[HSE06@PBE] Hg3O2Cl2 [P21/c], (010) surface, 10.6 Å film (remark: doubtful: the cells may differ in a second way, such as a distortion that only some of them made, so their differences needn't come from the stated change): IP = 8.12 eV
[DFT-HSE06] Sn4SO3, two-dimensional crystal (remark: doubtful): IP = 5.66 eV
[DFT-PBE] chalcostibite copper antimony disulfide (100) surface, 9.0 Å thick film: IP = 5.08 eV [experimental value: CuSbS2 (Pnma): ionisation energy 4.98 eV (thermally treated, after in vacuo surface cleaning, residual Na and oxide, XPS)]
[AM05] ordered Si0.5Sn0.5 (010) surface [Cm], 4.2 Å film with H-terminated surfaces: IP = 4.79 eV
[DFT-PBEsol] LiNbO3-type lithium tantalate (11-20) surface, 7.7 Å thick film: IP = 7.04 eV
[HSE06@PBE] MgSr2H6, (10-10)-oriented film, about 9 Å thick, orientation given in the ordered crystal's axes, with chlorine in place of the outermost hydrogen: IP = 4.68 eV
[PBE+D3(BJ)] InGa2P3 [P3m1], (11-20) surface, 7.9 Å film: IP = 5.17 eV
[DFT-PBE] Sc2TiSiO7 [Cm], (010) surface, 13.0 Å film: IP = 6.24 eV
[WC] In3PAsSb (010) surface [Cm], 4.4 Å thick film: IP = 5.03 eV
[DFT-r2SCAN] SnTi2GeO8 (010) surface [Immm], 9.8 Å thick film: IP = 7.76 eV
[DFT-PBE] Cu3BrI2 (100) surface [Imm2], 4.2 Å thick film: IP = 4.68 eV
[DFT (LDA)] zinc-blende Si0.5Ge0.5 (110) surface [F-43m], 9.8 Å film with H-terminated surfaces: IP = 4.63 eV